First-principles data

* HfZr2CN2 (space group Imm2), (010) surface, 4.6 Å film: LDA work function 2.58 eV
* NbWS4 (space group Pm, #6): PBE+D3(BJ) mean spacing of the layers 5.879 Å
* CuRu3(111) slab (space group Pm-3m, #221), 8.6 Å thick film: vdW-DF-cx net magnetic moment 0.20 μB per atom
* CoNiSi4 (space group C2/m, #12): PBE+rVV10L computed band gap 0.00 eV
* Si2CGe (space group Cm), (010) surface, 5.1 Å film: LDA (remark: doubtful: it includes the strain energy of another functional's geometry) surface energy 1.45 J/m²
* PrAg2Si2 (space group I4/mmm, #139): PBE density of states within about 0.2 eV of the Fermi level 1.347 states/eV per atom, spin polarisation near the Fermi level 80.05 %, largest spin moment on one atom 2.029 μB
* Sc4AlInN6 (space group Cm, #8): PBEsol hole mass (harmonic mean over directions) 0.327 m_e, energy of mixing from Sc2InN3 and Sc2AlN3 in the C2/m structure 0.809 meV/atom
* ordered In0.5Ga0.5Se, neutral Se monovacancy (V_Se) (next to 1 Ga and 2 In) in a sheet, 48-atom supercell: r²SCAN (remark: doubtful) ionization potential 5.48 eV
* Sc2Ta2GaAs(110) slab (space group F222, #22), 11.4 Å thick film: PBE mean distance to the nearest neighbour 2.729 Å, distance between the film's outermost nuclei 10.22 Å, shortest distance between two atoms 2.671 Å
* Li2CuO2(010) slab (space group Immm, #71), 7.4 Å thick film: WC work function 3.45 eV
* PbF2(111) slab (space group Fm-3m, #225), 13.8 Å thick film: PBE surface energy 0.19 J/m²
* ordered Hf0.5Ti0.5NCl (space group Pmm2, #25): LDA computed smallest direct gap 0.909 eV
* CrMo3C2N2(11-20) slab (space group P-6m2, #187), 5.6 Å thick film: SevenNet-l3i5 (machine-learned potential) surface energy 2.28 J/m²
* Al3P2As (space group P1, #1), S-for-As substitution (S_As) (site 1 of 2), site fraction 1/4: RPBE (remark: doubtful: it includes the strain energy of another functional's geometry) substitution energy 0.11 eV
* ordered Mg0.5Zn0.5O(100) slab (space group Pmn2_1, #31), 6.6 Å thick film: PBE+D3(BJ) ionization potential 5.66 eV
* ordered In0.5Ga0.5Te (space group P-6m2, #187): rev-vdW-DF2 bulk modulus 23 GPa
* CuPt-ordered Ga0.5Al0.5As(11-20) slab (space group R3m, #160), 8.1 Å thick film: HSEsol ionization potential 5.64 eV
* ordered Zr0.5Ti0.5Se2, Cl-for-Se substitution (Cl_Se) (next to 2 Ti and 1 Zr) in a sheet, site fraction 1/24: PBEsol substitution energy -0.99 eV
* Li2BiNbO6 (space group R-3), Sn substituting for Nb, 1 in 4: PBEsol net spin moment of the cell 0.980 μB, largest spin moment on one atom 0.080 μB
* CdCl2-type NiCl2, sheet, 2 monolayers: rev-vdW-DF2 electron affinity 5.75 eV
* AgTe2Se (space group I4/mmm, #139): PET-OMAD-S (machine-learned potential) (remark: doubtful: the cell and its end members may not have kept one structure) energy of mixing from AgTe3 and AgSe3 in the Im-3m structure -16.55 meV/atom
* C49 TiSi2 (space group Cmcm), (100) surface, 5.3 Å film: LDA (remark: doubtful: it includes the strain energy of another functional's geometry) surface energy 2.47 J/m²
* Sc3Hf2ZrFeTe2 (space group Amm2, #38): PBE (remark: doubtful) net magnetic moment 0.06 μB per atom
* WPtPd (space group Imm2), (100) surface, 5.5 Å film: PBE (remark: doubtful: it includes the strain energy of another functional's geometry) surface energy 2.13 J/m²
* ordered Sb2Se1.5Te1.5 (space group Pm, #6): HSE06@PBE computed band gap 0.98 eV [observed: Sb2Se1.5Te1.5 (alloy): optical gap 0.09 eV (optical properties)]
* ordered Sc0.6In0.4N (space group C2/m, #12): r²SCAN volume 12.0 Å³ per atom
* ordered Ge1.5Si1.5N4 (space group R3, #146), S-for-N substitution (S_N) (next to 3 Si), site fraction 1/16: PBEsol (remark: doubtful) substitution energy 3.45 eV
* SnSi2Ge3 (space group Imm2, #44): PET-OMAD-S (machine-learned potential) lowest optical phonon at the zone centre (negative if imaginary) 60.51 cm⁻¹
* CaMgRb2F6 (space group Fm-3m, #225): PBE formation energy -3.36 eV per atom
* ordered Ge0.25Si0.75O2 (space group Cmmm, #65), neutral Ge on the Si site (Ge_Si) (site 2 of 2), 24-atom cell, μi = μi(pure element): r²SCAN (remark: doubtful: it includes the strain energy of another functional's geometry) formation energy 3.12 eV
* zabuyelite (Li2CO3) (space group C2/c): PBE shortest distance between two atoms 1.286 Å
* ordered Sn0.5Ge0.5O2 (space group P2/c, #13), Cl-for-O substitution (Cl_O) (next to 1 Ge and 2 Sn), site fraction 1/16: LDA computed widest gap near the Fermi level 0.604 eV, computed gap between filled and empty levels 0.000 eV